Simulation summary

| formula | symmetry | functional | c_v at 298 K [J g⁻¹ K⁻¹] |
|---|---|---|---|
| NiO2 | R-3m | r2SCAN+U+rVV10 | 0.529 |
| mullite-type Al4Bi2O9 | - | r²SCAN | 0.392 |
| F6GaNi | R-3, rhombohedral | r2SCAN+U | 0.672 |
| B2Be2FKO6Sr | P63/m, hexagonal | r²SCAN | 0.725 |
| O13Te6Zn | R-3, rhombohedral | r²SCAN | 0.381 |
| AlInMnSe4 | I-4, tetragonal | r2SCAN+rVV10 | 0.317 |
| t-HfO2 | - | r²SCAN | 0.269 |
| RbSF5 | Pnma | r²SCAN | 0.674 |
| ClKO3 phase II | - | r²SCAN | 0.760 |
| AsCaRb | P4/nmm, tetragonal | r2SCAN+rVV10 | 0.360 |
| cubic BaO3Sn | Pm-3m, cubic | r²SCAN | 0.339 |
| GeO8SrV2 | C2/c, monoclinic | r²SCAN | 0.553 |
| BrCl | Cmcm, orthorhombic | r2SCAN+rVV10 | 0.412 |
| monoclinic O4SiSr2 | - | r²SCAN | 0.489 |
| Ag3NbTe4 | P-43m, cubic | r2SCAN+rVV10 | 0.208 |
| β-K2SO4-type O4SeTl2 | - | r²SCAN | 0.257 |
| vivianite (Fe3(PO4)2·8H2O) | - | r2SCAN+U+rVV10 | 0.953 |
| AgF12Ta2 | P-1, triclinic | r2SCAN+rVV10 | 0.441 |
| β-CdO4U | - | r²SCAN | 0.295 |
| manganosite (MnO) | - | r2SCAN+U | 0.604 |
| Ga2GeNiO6 | C2/c, monoclinic | r2SCAN+U | 0.492 |
| Ge2HfO6 | C2/c, monoclinic | r²SCAN | 0.385 |
| Ag2HgSeSiTe3 | Cm, monoclinic | r2SCAN+rVV10 | 0.210 |
| Er2O2Se | P-3m1 | r²SCAN | 0.241 |